Simulation summary

Within r2SCAN with HSE06 band edges, a chromium-on-carbon substitution in zincblende carborundum (remark: this method missed its lab check) is found to have a most positive thermodynamically stable charge state of 3 e and a lowest stable charge state of 0.00 e.
Within r2SCAN with HSE06 band edges, interstitial H in ZrO2 (P42/nmc) is found to have a most positive thermodynamically stable charge state of 1 e and a lowest stable charge state of -1 e.
A hydrogen interstitial in quartz-type germanium(IV) oxide was studied in DD-RSH-CAM (remark: not checked against measurements), where its most positive thermodynamically stable charge state equals 1 e and its lowest stable charge state equals -1 e.
As on La's site in hexagonal La2O3 (P-3m1) was studied in HSE06 (remark: a further charge may be stable), where its most positive thermodynamically stable charge state equals 2 e and its lowest stable charge state equals 0.00 e.
Within r2SCAN with HSE06 band edges, W on Nb's site in ferroelectric LiNbO3 (R3c) (remark: a further charge may be stable) is found to have a most positive thermodynamically stable charge state of 1 e and a lowest stable charge state of -1 e.
A copper interstitial in FeSi-type ruthenium monosilicide (P213, cubic) was studied in r2SCAN with HSE06 band edges (remark: a lower state may be missing; this method missed its lab check), where its most positive thermodynamically stable charge state equals 1 e and its lowest stable charge state equals 0.00 e.
Within DD-RSH-CAM, an yttrium-on-boron substitution in hexagonal boron nitride (remark: a charge may not be stable) is found to have a most positive thermodynamically stable charge state of 2 e.
A barium-on-gallium substitution in CuAu-ordered GaAlAs2 (P-4m2, tetragonal) (atomically ordered alloy) was studied in r2SCAN with HSE06 band edges (remark: this method missed its lab check), where its most positive thermodynamically stable charge state equals 0.00 e and its lowest stable charge state equals -1 e.
Within r2SCAN with HSE06 band edges, a boron-on-zirconium substitution in hafnium zirconate (P-1, triclinic) (atomically ordered alloy) (remark: this method missed its lab check) is found to have a most positive thermodynamically stable charge state of 3 e and a lowest stable charge state of -1 e.
A sodium-on-zinc substitution in sphalerite zinc telluride was studied in HSE06 (remark: not checked against measurements), where its most positive thermodynamically stable charge state equals 0.00 e and its lowest stable charge state equals -1 e.
A zirconium-on-indium substitution in IGZO (R3m, rhombohedral) was studied in HSE06 (remark: a further charge may be stable; this method missed its lab check), where its most positive thermodynamically stable charge state equals 1 e and its lowest stable charge state equals 0.00 e.
Within HSE06, coplanar N_S–V_S defect pair in 2D 2H-MoS2 (free-standing monolayer) is found to have a maximum stable defect charge q_max of 0.00 e and a most negative stable charge state of -1 e.
A tungsten-on-gallium substitution in zincblende gallium(III) antimonide was studied in r2SCAN+rVV10 with HSE06 band edges (remark: a further charge may be stable), where its most positive thermodynamically stable charge state equals 1 e and its lowest stable charge state equals -1 e.
A cerium-on-tantalum substitution in B-ditantalum pentoxide (C2/c, monoclinic) was studied in HSE06 (remark: not checked against measurements), where its most positive thermodynamically stable charge state equals 1 e and its lowest stable charge state equals -2 e.
Within r2SCAN with HSE06 band edges, a hydrogen interstitial in cubic strontium titanium trioxide (remark: a lower state may be missing) is found to have a most positive thermodynamically stable charge state of 1 e and a lowest stable charge state of 0.00 e.
A magnesium interstitial in tungstenite (tungsten(IV) sulfide) (P63/mmc, hexagonal) was studied in r2SCAN+rVV10 with HSE06 band edges (remark: a further charge may be stable; a lower state may be missing), where its most positive thermodynamically stable charge state equals 2 e and its lowest stable charge state equals 0.00 e.